Computed values

formula; space group; functional; remark; result
ScLuGe2; Amm2; DFT (PBEsol); -; B_0 95 GPa
ScY2GaN4; Cm; DFT (PBEsol); doubtful; static ε_r 60.7